Calculated properties

- MnGeO2 (space group Cmc21), +2% biaxial strain in the (010) plane: mBJ (remark: doubtful) hole eff. mass (directional harmonic avg.) 2.251 mₑ